{"compound": "α-Ta2C", "space_group": "P-3m1", "system": "Ti substituting for Ta, 1 in 18", "method": "PET-MAD-S 1.6 (machine-learned potential)", "energy of substitution [eV]": -0.24}
{"compound": "InBP2", "space_group": "P-4m2", "system": "Ge substituting for B, 1 in 8", "method": "optB88-vdW", "remark": "doubtful: it includes the strain energy of another functional's geometry", "energy of substitution [eV]": 0.05}
{"compound": "A-type Lu2O3", "space_group": "P-3m1, No. 164", "system": "Pb_{Lu} defect, (0001)-oriented, in-plane biaxial strain of -1.5%, 1 of 12 sites doped", "method": "DFT (PBE)", "remark": "doubtful: it includes the strain energy of another functional's geometry", "energy of substitution [eV]": 7.46}
{"compound": "SnCdZn3Ag3", "space_group": "Pmm2, No. 25", "system": "Sb_{Sn} defect, sublattice concentration 1/4", "method": "PET-OMat-S (machine-learned potential)", "energy of substitution [eV]": 0.12}